First-principles data

We ran HSE06@PBE on Cd2HgS3 [I-4m2] (-1% biaxial strain in the (001) plane) (remark: doubtful: the k-mesh, or the interpolation on it, may be too coarse) and found that its calculated band gap is 1.4 eV.
When Ag1 Al1 F5 K1 [Pmmm] is calculated with GW (G0W0@PBE), the calculated band gap is 6.9 eV.
We ran r²SCAN+D4 on Hg3 Se1 Te2 [C222] and found that its calculated band gap is 0.0 eV.
Measurements on KTa0.5Nb0.5O3 (alloy) find a band gap of 3.6 eV. We ran HSE06@PBE on K2 Nb1 O6 Ta1 [R3m] and found that its calculated band gap is 4.1 eV.
We ran GGA-PBEsol on Ce1 O1 Se1 [F-43m] and found that its calculated band gap is 0.9 eV.
When N2 Sn1 Zn1 [P3m1] is calculated with r²SCAN+D3(BJ), the calculated band gap is 0.0 eV.
We ran AM05 on TaSbSe5 [I4mm] and found that its calculated band gap is 0.0 eV.
When Ba3 O12 Pb2 Sr1 Zr2 [I4mm] is calculated with HSE, the calculated band gap is 1.7 eV.
When C6 Si5 V1 [P3m1] (spin polarization neglected) is calculated with r²SCAN, the calculated band gap is 0.0 eV.
When Al4 B1 Ga1 N6 [P3m1] is calculated with GGA-PBE, the calculated band gap is 3.7 eV.
When Cs6 I4 O1 [R-3c] is calculated with rev-vdW-DF2, the calculated band gap is 2.0 eV.
When cubic SrZrO3 [Pm-3m] is calculated with HSE06@PBE, the calculated band gap is 5.2 eV.